DFT results

DFT-PBEsol run on TaPt (space group Pmma), (100) surface, d_slab = 11.5 Å finished: surface energy σ = 2.53 J/m²